Crystal & Symmetry & Theory & E$_{f}$ [eV atom⁻¹] \\
\hline
rhombohedral SrGe$_{2}$Si$_{2}$O$_{7}$ & R-3 & r²SCAN & -2.56 \\
NaReSiO6 & P2/c & r²SCAN+rVV10 & -2.31 \\
Sb4Se3S3 & P21/m & r²SCAN+rVV10 & -0.30 \\
tetragonal Li$_{7}$O$_{2}$ & I4/mmm & r²SCAN & -1.19 \\
orthorhombic ScHf$_{3}$N$_{5}$ & Pbam & r²SCAN & -1.91 \\
tetragonal WNiCu$_{2}$ & P4/nmm & r²SCAN & 0.14 \\
Mg5CrAs4 & Pmmn & r²SCAN+rVV10 & -0.59 \\
ScBe2B12 & Fm-3m & r²SCAN & 0.08 \\
tetragonal ErMo$_{3}$ & P4/nmm & r²SCAN & 0.07 \\
orthorhombic Cu$_{7}$O$_{3}$(AsO$_{4}$)F$_{5}$ & Fdd2 & r²SCAN & -1.22 \\
InSbSiSe5 & P21/c & r²SCAN+rVV10 & -0.44 \\
rhombohedral ZrTi$_{2}$NbVN$_{5}$ & R3m & r²SCAN & -1.59 \\
cubic lithium iron nitride & Ia-3 & r²SCAN & -0.57 \\
Ta11Au2C9 & R-3m & r²SCAN & -0.62 \\
triclinic CuMgV$_{2}$O$_{6}$ & P-1 & r²SCAN+U & -2.28 \\
trigonal CaIn$_{2}$O$_{2}$ & P-3m1 & r²SCAN & -1.73 \\
hexagonal Hf$_{5}$B$_{2}$ & P-6m2 & r²SCAN & -0.44 \\
monoclinic bismuth chromite & C2/c & r²SCAN+U & -1.85 \\
AgZn3O4 & P42/mmc & r²SCAN & -1.24 \\
hexagonal VPdAs & P-62m & r²SCAN & -0.45 \\
AlVN2 & P63/mmc & r²SCAN & -1.37 \\
full-Heusler Co$_{2}$CrSi & - & r²SCAN & -0.32 \\
hexagonal Sr$_{2}$MgAlN$_{3}$ & P6$_{3}$mc & r²SCAN & -0.86 \\
monoclinic PtTiF$_{7}$ & P2/c & r²SCAN+rVV10 & -2.59 \\
monoclinic CaCuP$_{4}$O$_{12}$ & C2/c & r²SCAN & -2.34 \\
monoclinic Ba$_{3}$Nb$_{2}$Mo$_{2}$O$_{12}$ & C2/c & r²SCAN & -2.85 \\
monoclinic lithium vanadium pyrophosphate & C2 & r²SCAN+U & -2.58 \\
monoclinic Li$_{2}$Ti$_{3}$VN$_{6}$ & Pm & r²SCAN & -1.47 \\
LiMnAs & P4/nmm & r²SCANh & -0.74 \\
cubic Y$_{2}$WMoN$_{6}$ & Fm-3m & r²SCAN & -0.88 \\
rhombohedral K$_{2}$TlInO$_{4}$ & R-3m & r²SCAN & -1.50 \\
monoclinic Cs$_{3}$MnI$_{6}$ & P2$_{1}$/c & r²SCAN+U+rVV10 & -1.26 \\